Computed values

- NiAl2 (I4/mcm): GGA-PBE volume 14.0 Å³/atom